We ran r²SCAN on the (213) surface of CoIr (I41/amd) and found that its work function is 4.88 eV.